compound	symmetry	case	functional	volume [Å³/atom]
orthorhombic NiAuSn8	C222	-2.4% biaxial strain in the (100) plane	PBEsol	22.8
hexagonal CdSiN2	P-6m2	-	r2SCAN+D3(BJ)	14.2
rhombohedral ordered Cd0.6Zn0.4S	R3m	-1% uniaxial strain along [11-20]	PET-OMat-S (machine-learned potential)	23.6
hexagonal CaGa2P2	P63/mmc	-	r2SCAN	21.0
YLuN2	P4/mmm	-	LDA	13.3
orthorhombic Si2GeO6	C222	at 10 GPa	PBEsol	13.5
W2SSe3	C2/m	+2% biaxial strain in the (100) plane	r2SCAN+D3(BJ)	20.5
Mg2SnSiO6	R3	+0.75% biaxial strain in the (10-10) plane	PBE	10.4